Simulation summary

cubic diamond (carbon), Mg(C)-S(C) pair, net charge 0 e | DFT-r2SCAN (remark: such values missed their lab check; one k-point can split like atoms by about 0.3 eV) | initial-state C 1s binding-energy shift from the perfect crystal (mean over 3 atoms 1.9 Å from the defect's centre) -2.66 eV | initial-state C 1s binding-energy shift from the perfect crystal (mean over 3 atoms 2.4 Å from the defect's centre) 0.51 eV | initial-state C 1s binding-energy shift from the perfect crystal (mean over 3 atoms 2.8 Å from the defect's centre) 0.27 eV | initial-state C 1s binding-energy shift from the perfect crystal (mean over 2 atoms 2.9 Å from the defect's centre) 0.17 eV | initial-state C 1s binding-energy shift from the perfect crystal (mean over 3 atoms 3.2 Å from the defect's centre) 0.39 eV